DFT results

r2SCAN+rVV10 run on clean Si(100)-p(2×2) with buckled dimers, O atom (in C5H7O; bonded to C, and to Si of the surface) of reacted acetylacetone (enol) (split into C5H7O (on Si) and OH (on Si)), coverage 0.85 per nm² (remark: other products may be lower) finished: bonded O–C distance = 1.28 Å, O–Si bond length to the surface = 1.74 Å, height relative to the topmost heavy atom of the surface before adsorption = 1.1 Å
RPBE//rev-vdW-DF2 run on elementary step RhO(hfac)* → hfac* + RhO* over Rh(211), hfac: hexafluoroacetylacetonate (remark: this method puts whole depositions too far uphill) finished: ΔE_rxn (species adsorbed separately) = -0.01 eV
r2SCAN-D4//ωB97X-D3(BJ) run on dissociative (e,2e) reaction of gas-phase SiCl₂(NiPr₂) leading to neutral SiCl₂ and structurally rearranged NiPr₂⁺ (remark: not checked against measurements) finished: thermochemical threshold at 0 K = 7.48 eV
rev-vdW-DF2 run on AlBr* dissociation to Al* and Br* on Al-terminated Al₃Ta(110) (remark: this method missed its lab check; the saddle is mainly another motion than the bond's breaking) finished: apparent activation energy relative to the gas-phase reactant = -1.42 eV
harmonic transition-state theory on optB88-vdW//rev-vdW-DF2 run on W(110) surface reaction step Al(CH₃)₃Cl(s) + WCl₄(s) → Al(CH₃)₂Cl(s) + W(CH₃)Cl₄(s), with (s) denoting an adsorbed surface species (remark: the same calculation in rev-vdW-DF2 missed its lab check on barriers; a bond is so stretched that an adsorbate may be little more than its pieces; the barrier may be far too high, as the path may not begin at the reactant's lowest pose; the path may not begin at the reactant's pose; only an estimate, as no saddle converged) finished: log10 of the forward rate constant in s⁻¹ at 200 °C, per site at unit coverages = -2.0, log10 of the forward rate constant in s⁻¹ at 300 °C, per site at unit coverages = 0.8, log10 of the forward rate constant in s⁻¹ at 400 °C, per site at unit coverages = 2.8
ωB97M(2)//PBE0-D3(BJ) run on gas-phase reaction cyclo[C(CH2CH3)CH2CH2CHCHCH] → cyclo[C(CH2)CH2CH2CHCHCH] + CH3 finished: molar enthalpy of reaction at 298 K = 294.0 kJ mol⁻¹
harmonic transition-state theory on r2SCAN+rVV10//rev-vdW-DF2 run on decomposition of surface-bound SiI to I* and Si* on Si-terminated CoSi₂ (111) (remark: the same calculation in rev-vdW-DF2 missed its lab check on barriers) finished: log10 k_fwd (s⁻¹) at 200 °C = 5.3, log10 k_fwd (s⁻¹) at 300 °C = 6.7, log10 k_fwd (s⁻¹) at 400 °C = 7.6, log10 of the reverse rate constant in s⁻¹ at 300 °C, per site at unit coverages = 6.0
transition-state theory on ωB97M-V//r2SCAN+rVV10 run on methylated amorphous SiO2 (a model of SiOCH), with 2.8 Si-CH3 and 1.4 OH per nm², carrying the product of O-H* + Ru(tmm)(CO)3 → O-Ru(CO)3(tmm·H)*, reaction Ru(CO)3(tmm·H)* + H2 → RuH(CO)3* + tmm·H2, 1.45 nm² cell, gas at 10 Pa (remark: not checked against measurements; one patch of a glass that a learned potential made; the precursor's own reaction is doubtful; the slab may have a lower form) finished: log10 of net reaction events per site per second at 150 °C, disregarding competing reactions = -13.4, log10 of net reaction events per site per second at 250 °C, disregarding competing reactions = -10.3, log10 of net reaction events per site per second at 350 °C, disregarding competing reactions = -8.2, log10 of net reaction events per site per second at 450 °C, disregarding competing reactions = -6.7